Calculated properties

* amorphous In-Ga-O with In:Ga = 2:1, H atom (neighbours In at 1.91 Å (which has 6 O), In at 2.14 Å (5 O), In at 2.40 Å (5 O); nearest O at 2.41 and 2.45 Å) at an O vacancy holding one H (charge +1; as H on metal; the missing O was bonded to 4 In; nearest metals In at 2.0 Å, In at 2.3 Å, In at 2.4 Å, In at 2.5 Å and In at 3.3 Å): LAK on r2SCAN geometries (remark: such values missed their lab check, which had only other elements; a learned potential made the glass; includes a lasting rearrangement of the glass) ²H quadrupole coupling constant C_Q 0.032 MHz, η_Q 0.85
* amorphous-phase InGaZnO4, H atom (of a hydroxyl; nearest O at 0.970 and 2.41 Å; its O has Zn at 2.03 Å (which has 4 O), Zn at 2.07 Å (5 O), In at 2.35 Å (6 O)) at interstitial H (charge +1; as a hydroxyl; nearest metals In at 2.5 Å, Zn at 2.5 Å, Zn at 2.5 Å, Ga at 2.8 Å and Zn at 3.1 Å): HSE06 on r2SCAN geometries (remark: such values missed their lab check, which had only other elements; a learned potential made the glass) ²H quadrupole coupling constant C_Q 0.291 MHz, η_Q 0.02
* a-In–Ga–Zn–O with cation ratio In:Ga:Zn = 5:1:6, H atom (neighbours Ga at 1.58 Å (which has 3 O); nearest O at 2.69 and 2.69 Å) at an O vacancy holding one H (charge +1; as H on metal; the missing O was bonded to 2 In and 1 Ga; nearest metals Ga at 1.8 Å, In at 2.5 Å, In at 2.5 Å, Zn at 3.2 Å and In at 3.6 Å): HSE06 on r2SCAN geometries (remark: such values missed their lab check, which had only other elements; a learned potential made the glass) ²H quadrupole coupling constant C_Q 0.072 MHz, η_Q 0.15
* amorphous In-Zn-O with In:Zn = 2:1, H atom (of a hydroxyl; nearest O at 0.982 and 1.99 Å; its O has Zn at 2.09 Å (which has 3 O), In at 2.33 Å (6 O), In at 2.35 Å (6 O)) at interstitial H (charge -1; as a hydroxyl; nearest metals Zn at 2.4 Å, Zn at 2.6 Å, In at 2.7 Å, In at 2.8 Å and In at 2.8 Å): DFT (r2SCAN) (remark: such values missed their lab check, which had only other elements; a learned potential made the glass; it may ionize in a larger cell; metals trap two of the electrons, and in HSE06 such forms are almost never as stable as charge +1) ²H quadrupole coupling constant C_Q 0.244 MHz, η_Q 0.03
* a-In–Ga–Zn–O with cation ratio In:Ga:Zn = 1:4:1, H atom (neighbours Ga at 1.73 Å (which has 4 O), In at 2.04 Å (5 O); nearest O at 2.60 and 2.83 Å) at an O vacancy holding two H (charge +2; as one H on metal and a hydroxyl; the missing O was bonded to 1 In, 1 Ga and 1 Zn; nearest metals Ga at 2.0 Å, In at 2.2 Å, Zn at 2.2 Å, Ga at 3.2 Å and Ga at 3.8 Å): DFT (r2SCAN) (remark: such values missed their lab check, which had only other elements; a learned potential made the glass) ²H quadrupole coupling constant C_Q 0.054 MHz, η_Q 0.24
* amorphous In-Zn-O with In:Zn = 1:3, H atom (of a hydroxyl; nearest O at 0.969 and 2.41 Å; its O has Zn at 2.03 Å (which has 4 O), Zn at 2.11 Å (3 O), Zn at 2.16 Å (4 O)) at interstitial H (charge -1; as a hydroxyl; nearest metals Zn at 2.4 Å, Zn at 2.4 Å, Zn at 2.7 Å, Zn at 2.8 Å and Zn at 2.9 Å): LAK on r2SCAN geometries (remark: such values missed their lab check, which had only other elements; a learned potential made the glass; it may ionize in a larger cell; metals trap two of the electrons, and in HSE06 such forms are almost never as stable as charge +1; includes a lasting rearrangement of the glass) ²H quadrupole coupling constant C_Q 0.298 MHz, η_Q 0.06
* amorphous Ga2O3, H atom (of a hydroxyl; nearest O at 0.983 and 1.81 Å; its O has Ga at 1.87 Å (which has 4 O), Ga at 1.98 Å (5 O)) at interstitial H (charge +1; as a hydroxyl; nearest metals Ga at 2.4 Å, Ga at 2.5 Å, Ga at 2.8 Å, Ga at 3.0 Å and Ga at 3.1 Å): LAK on r2SCAN geometries (remark: such values missed their lab check, which had only other elements; a learned potential made the glass; includes a lasting rearrangement of the glass) ²H quadrupole coupling constant C_Q 0.237 MHz, η_Q 0.07
* a-In–Ga–Zn–O with cation ratio In:Ga:Zn = 1:1:4, H atom (of a hydroxyl; nearest O at 1.002 and 1.60 Å; its O has Zn at 1.98 Å (which has 3 O), Zn at 2.01 Å (4 O), Zn at 2.15 Å (5 O)) at interstitial H (charge -1; as a hydroxyl; nearest metals Zn at 2.3 Å, Zn at 2.7 Å, Zn at 2.7 Å, Ga at 2.8 Å and In at 2.8 Å): LAK on r2SCAN geometries (remark: such values missed their lab check, which had only other elements; a learned potential made the glass; metals trap two of the electrons, and in HSE06 such forms are almost never as stable as charge +1; includes a lasting rearrangement of the glass) ²H quadrupole coupling constant C_Q 0.185 MHz, η_Q 0.04
* a-In–Ga–Zn–O with cation ratio In:Ga:Zn = 2:3:1, H atom (neighbours Ga at 1.55 Å (which has 3 O), In at 2.03 Å (5 O); nearest O at 2.52 and 2.58 Å; H at 2.03 Å) at an O vacancy holding two H (charge 0; as two H on metals; the missing O was bonded to 1 In, 2 Ga and 1 Zn; nearest metals Ga at 2.0 Å, Ga at 2.2 Å, In at 2.3 Å, Zn at 2.8 Å and Ga at 3.4 Å): LAK on r2SCAN geometries (remark: such values missed their lab check, which had only other elements; a learned potential made the glass) ²H quadrupole coupling constant C_Q 0.092 MHz, η_Q 0.20
* amorphous Ga-Zn-O with Ga:Zn = 1:2, H atom (neighbours Zn at 1.64 Å (which has 3 O), Zn at 1.67 Å (3 O); nearest O at 2.89 and 2.89 Å) at an O vacancy holding two H (charge +2; as one H on metal and a hydroxyl; the missing O was bonded to 1 Ga and 3 Zn; nearest metals Zn at 1.7 Å, Zn at 2.0 Å, Zn at 2.9 Å, Ga at 3.0 Å and Zn at 3.1 Å): HSE06 on r2SCAN geometries (remark: such values missed their lab check, which had only other elements; a learned potential made the glass; includes a lasting rearrangement of the glass; the sign means little, as η is near 1) ²H quadrupole coupling constant C_Q 0.049 MHz, η_Q 1
* amorphous Ga-Zn-O with Ga:Zn = 2:1, H atom (of a hydroxyl; nearest O at 0.988 and 1.70 Å; its O has Ga at 1.90 Å (which has 3 O), Zn at 1.95 Å (4 O)) at interstitial H (charge -1; as a hydroxyl; nearest metals Ga at 2.3 Å, Zn at 2.5 Å, Ga at 2.7 Å, Zn at 2.8 Å and Ga at 2.9 Å): HSE06 on r2SCAN geometries (remark: such values missed their lab check, which had only other elements; a learned potential made the glass; metals trap two of the electrons) ²H quadrupole coupling constant C_Q 0.220 MHz, η_Q 0.09
* amorphous In-Ga oxide (In:Ga = 3:1), H atom (neighbours Ga at 1.56 Å (which has 3 O), In at 2.33 Å (5 O); nearest O at 2.52 and 2.66 Å) at an O vacancy holding one H (charge +1; as H on metal; the missing O was bonded to 2 In and 2 Ga; nearest metals Ga at 1.9 Å, In at 2.3 Å, Ga at 2.4 Å, In at 2.5 Å and Ga at 3.4 Å): DFT (r2SCAN) (remark: such values missed their lab check, which had only other elements; a learned potential made the glass; the structure isn't a minimum in HSE06; includes a lasting rearrangement of the glass) ²H quadrupole coupling constant C_Q 0.082 MHz, η_Q 0.08
* amorphous In-Ga oxide (In:Ga = 1:5), H atom (neighbours Ga at 1.56 Å (which has 3 O); nearest O at 2.35 and 2.43 Å) at an O vacancy holding one H (charge -1; as H on metal; the missing O was bonded to 1 In and 2 Ga; nearest metals Ga at 1.7 Å, In at 1.8 Å, Ga at 2.2 Å, Ga at 3.2 Å and Ga at 3.3 Å): DFT (r2SCAN) (remark: such values missed their lab check, which had only other elements; a learned potential made the glass; metals trap two of the electrons, and in HSE06 such forms are almost never as stable as charge +1) ²H quadrupole coupling constant C_Q 0.071 MHz, η_Q 0.12
* amorphous In-Ga-O with In:Ga = 1:1, H atom (neighbours Ga at 1.64 Å (which has 3 O), In at 1.91 Å (4 O); nearest O at 2.29 and 2.40 Å) at an O vacancy holding one H (charge -1; as H on metal; the missing O was bonded to 1 In and 3 Ga; nearest metals In at 1.5 Å, Ga at 1.7 Å, Ga at 2.1 Å, Ga at 2.7 Å and Ga at 3.0 Å): DFT (r2SCAN) (remark: such values missed their lab check, which had only other elements; a learned potential made the glass; metals trap two of the electrons, and in HSE06 such forms are almost never as stable as charge +1; includes a lasting rearrangement of the glass) ²H quadrupole coupling constant C_Q 0.074 MHz, η_Q 0.39
* amorphous-phase In2O3, H atom (of a hydroxyl; nearest O at 1.027 and 1.52 Å; its O has In at 2.14 Å (which has 5 O), In at 2.28 Å (5 O), In at 2.34 Å (6 O)) at interstitial H (charge +1; as a hydroxyl; nearest metals In at 2.6 Å, In at 2.7 Å, In at 2.7 Å, In at 2.9 Å and In at 2.9 Å): DFT (r2SCAN) (remark: such values missed their lab check, which had only other elements; a learned potential made the glass) ²H quadrupole coupling constant C_Q 0.139 MHz, η_Q 0.05
* amorphous In-Zn oxide (In:Zn = 1:2), H atom (neighbours Zn at 1.76 Å (which has 4 O), In at 1.91 Å (4 O); nearest O at 2.54 and 2.68 Å) at an O vacancy holding one H (charge -1; as H on metal; the missing O was bonded to 2 In and 2 Zn; nearest metals Zn at 1.9 Å, In at 1.9 Å, Zn at 2.4 Å, In at 2.6 Å and Zn at 3.0 Å): DFT (r2SCAN) (remark: such values missed their lab check, which had only other elements; a learned potential made the glass; it may ionize in a larger cell; metals trap two of the electrons, and in HSE06 such forms are almost never as stable as charge +1) ²H quadrupole coupling constant C_Q 0.034 MHz, η_Q 0.86
* amorphous In-Zn oxide (In:Zn = 5:1), H atom (neighbours In at 1.86 Å (which has 3 O); nearest O at 2.61 and 2.70 Å) at an O vacancy holding two H (charge 0; as two H on metals; the missing O was bonded to 3 In; nearest metals In at 1.8 Å, In at 2.2 Å, In at 2.3 Å, In at 3.1 Å and In at 3.3 Å): DFT (r2SCAN) (remark: such values missed their lab check, which had only other elements; a learned potential made the glass; includes a lasting rearrangement of the glass) ²H quadrupole coupling constant C_Q 0.037 MHz, η_Q 0.26
* amorphous Ga-Zn oxide (Ga:Zn = 1:1), H atom (of a hydroxyl; nearest O at 0.967 and 2.62 Å; its O has Ga at 2.05 Å (which has 3 O), Zn at 2.08 Å (4 O), Ga at 2.15 Å (5 O)) at interstitial H (charge -1; as a hydroxyl; nearest metals Ga at 2.5 Å, Ga at 2.6 Å, Zn at 2.6 Å, Zn at 2.9 Å and Zn at 3.4 Å): LAK on r2SCAN geometries (remark: such values missed their lab check, which had only other elements; a learned potential made the glass; metals trap two of the electrons; includes a lasting rearrangement of the glass) ²H quadrupole coupling constant C_Q 0.297 MHz, η_Q 0.04
* a-In–Ga–Zn–O with cation ratio In:Ga:Zn = 3:1:1, H atom (neighbours In at 1.91 Å (which has 4 O), In at 2.04 Å (5 O); nearest O at 2.72 and 2.77 Å) at an O vacancy holding one H (charge +1; as H on metal; the missing O was bonded to 4 In; nearest metals In at 2.1 Å, In at 2.2 Å, In at 2.6 Å, In at 2.6 Å and In at 3.7 Å): DFT (r2SCAN) (remark: such values missed their lab check, which had only other elements; a learned potential made the glass) ²H quadrupole coupling constant C_Q 0.046 MHz, η_Q 0.25
* amorphous In-Ga-Zn oxide (In:Ga:Zn = 3:2:1), H atom (of a hydroxyl; nearest O at 0.979 and 2.13 Å; its O has In at 2.16 Å (which has 6 O), In at 2.30 Å (5 O), In at 2.37 Å (6 O)) at interstitial H (charge +1; as a hydroxyl; nearest metals In at 2.5 Å, In at 2.5 Å, In at 2.6 Å, In at 3.1 Å and Ga at 3.3 Å): DFT (r2SCAN) (remark: such values missed their lab check, which had only other elements; a learned potential made the glass) ²H quadrupole coupling constant C_Q 0.257 MHz, η_Q 0.06
* amorphous In-Ga-Zn oxide (In:Ga:Zn = 2:1:3), H atom (of a hydroxyl; nearest O at 0.974 and 1.99 Å; its O has Ga at 2.00 Å (which has 5 O), Zn at 2.04 Å (4 O), In at 2.35 Å (6 O)) at interstitial H (charge +1; as a hydroxyl; nearest metals Ga at 2.4 Å, In at 2.5 Å, Zn at 2.6 Å, Zn at 2.7 Å and In at 3.2 Å): LAK on r2SCAN geometries (remark: such values missed their lab check, which had only other elements; a learned potential made the glass; includes a lasting rearrangement of the glass) ²H quadrupole coupling constant C_Q 0.271 MHz, η_Q 0.04
* a-In–Ga–Zn–O with cation ratio In:Ga:Zn = 2:1:2, H atom (of a hydroxyl; nearest O at 1.025 and 1.49 Å; its O has Ga at 1.99 Å (which has 4 O), In at 2.25 Å (5 O), In at 2.30 Å (6 O)) at interstitial H (charge -1; as a hydroxyl; nearest metals In at 2.6 Å, In at 2.7 Å, Ga at 2.7 Å, In at 2.8 Å and In at 3.0 Å): HSE06 on r2SCAN geometries (remark: such values missed their lab check, which had only other elements; a learned potential made the glass; it may ionize in a larger cell; metals trap two of the electrons, and in HSE06 such forms are almost never as stable as charge +1; includes a lasting rearrangement of the glass) ²H quadrupole coupling constant C_Q 0.141 MHz, η_Q 0.12
* amorphous Ga-Zn-O with Ga:Zn = 5:1, H atom (of a hydroxyl; nearest O at 1.054 and 1.44 Å; its O has Ga at 1.83 Å (which has 4 O), Ga at 1.92 Å (3 O)) at interstitial H (charge -1; as a hydroxyl; nearest metals Ga at 2.3 Å, Ga at 2.4 Å, Ga at 2.6 Å, Ga at 2.7 Å and Zn at 3.1 Å): LAK on r2SCAN geometries (remark: such values missed their lab check, which had only other elements; a learned potential made the glass; metals trap two of the electrons) ²H quadrupole coupling constant C_Q 0.095 MHz, η_Q 0.24
* a-In–Ga–Zn–O with cation ratio In:Ga:Zn = 10:1:1, H atom (neighbours In at 1.92 Å (which has 4 O), In at 1.97 Å (5 O); nearest O at 2.47 and 2.53 Å) at interstitial H (charge -1; as H on metal; nearest metals In at 1.9 Å, In at 2.0 Å, Zn at 2.5 Å, In at 3.0 Å and In at 3.6 Å): LAK on r2SCAN geometries (remark: such values missed their lab check, which had only other elements; a learned potential made the glass; usually not the lowest form at this charge) ²H quadrupole coupling constant C_Q 0.035 MHz, η_Q 0.68